First-principles data

- Li2TlGaSe4 [I-4]: SOGGA directionally averaged hole effective mass (harmonic mean) 0.491 mₑ
- Zn2SeCl2 [P-3m1]: DFT-LDA directionally averaged hole effective mass (harmonic mean) 0.401 mₑ, shear modulus (VRH average) 19.64 GPa, VRH Young's modulus 50.49 GPa, elastic tensor component C11 110.8 GPa, elastic tensor component C12 39.12 GPa